First-principles data

compound & space group & method & perceptual lightness L* & CIELAB red-green coordinate a* & CIE b* & chroma C* \\
\hline
Nb2PdSn & P21/m & r2SCAN & 81 & 1 & 3 & 3 \\
VWMo2 & P4/mmm & r2SCAN & 80 & 2 & 0.00 & 2 \\
Ni5SnTe2 & I4/mmm & r2SCAN+rVV10 & 82 & 0.00 & 9 & 9 \\
scandium monogermanide & Immm & r2SCAN & 75 & 2 & 4 & 4 \\
ScSrAs & P4/nmm & r2SCAN+rVV10 & 57 & -6 & -7 & 9 \\
GeP & P-3m1 & r2SCAN+rVV10 & 77 & 2 & 0.00 & 2 \\
La3Ni4Ge2 & C2/m & r2SCAN & 79 & 2 & 7 & 7 \\
Ag2Sb & C2/m & r2SCAN & 82 & 2 & 0.00 & 2 \\
tricopper arsenide & Pmmn & r2SCAN & 83 & -3 & 3 & 4 \\
Ga2Cu2ScY & P-3m1 & r2SCAN & 75 & 5 & 10 & 12 \\
AlGa12Mg3 & P4/mmm & r2SCAN & 96 & 0.00 & 0.00 & 0.00 \\
Mn4Ti5 & P-3m1 & r2SCAN & 73 & 1 & -2 & 2 \\